At the PBE level, V substituting for Mo in WMoO6 [P4mm] (1 in 4) shows a calculated widest DOS gap near the Fermi level E_F of 0.352 eV and a calculated occupied-unoccupied gap of 0.000 eV.

At the r2SCAN level, Cd5S4Se [Cm] shows a calculated widest DOS gap near the Fermi level E_F of 1.414 eV and a calculated occupied-unoccupied gap of 1.414 eV.

According to PBEsol, selenium on the antimony site (site 1 of 4) in Al3AsSb2 [#156] (site fraction 1/12) has a calculated widest DOS gap near the Fermi level E_F of 0.315 eV and a calculated occupied-unoccupied gap of 0.000 eV.

At the HSE06 level, neutral zirconium on the selenium site (site 2 of 3) in HfZrSSe3 [#156] (24-atom supercell) (remark: doubtful: the moment doesn't fit the electron count, so bands are partly filled on this k-mesh) shows a calculated widest DOS gap near the Fermi level E_F of 0.406 eV, a calculated occupied-unoccupied gap of 0.000 eV, a total magnetic moment per cell of 1 μB and a max. atomic spin moment m_s of 0.134 μB.

At the PBE level, zinc on the aluminum site (site 2 of 2) in Ga2AlAs3 [#156] (site fraction 1/6) shows a calculated widest DOS gap near the Fermi level E_F of 0.546 eV and a calculated occupied-unoccupied gap of 0.000 eV.

At the PBE level, HZO [#50] shows a calculated widest DOS gap near the Fermi level E_F of 4.253 eV and a calculated occupied-unoccupied gap of 4.253 eV.

At the PBE level, a neutral O vacancy (site 1 of 2) in Mg2ZnO3 [C2/m] (36-atom cell) shows a calculated widest DOS gap near the Fermi level E_F of 2.259 eV and a calculated occupied-unoccupied gap of 2.259 eV.

According to r2SCAN, YIn2Ga9N12 [#1] has a calculated widest DOS gap near the Fermi level E_F of 1.542 eV and a calculated occupied-unoccupied gap of 1.542 eV.